1. In-Ga-Zn oxide (amorphous, 1:1:2 metal atomic ratio), O atom (bonded to 3 In and 1 Zn; 2.57 Å from the defect) at an O vacancy (charge 0; the missing O was bonded to 1 In, 1 Ga and 2 Zn; nearest metals Ga at 1.6 Å, In at 1.6 Å, Zn at 2.7 Å, Zn at 2.9 Å and Ga at 3.1 Å): DFT-r2SCAN (remark: not checked against measurements; a learned potential made the glass; with the core hole its sign may differ) initial-state oxygen 1s core-electron binding energy minus its mean value in the film without defects -0.12 eV, initial-state O 1s core-level shift (CLS) from the same atom's binding energy in the pristine structure 0.15 eV
2. wurtzite AlN (space group P63mc), Ge on Al's site next to a vacancy of Al, charge 0, spin 1, about C1 symmetry, nucleus: N with 3 Al at 1.87 Å, 3.47 Å from the atom with the most spin: PBEsol on HSE06 geometries isotropic ¹⁴N hfcc 9.36 MHz, ¹⁴N anisotropic hyperfine constant b (A∥ = a + 2b) 14.0 MHz, ¹⁴N nuclear quadrupole coupling constant 3.93 MHz, Voronoi spin population of the atom 0.618 electrons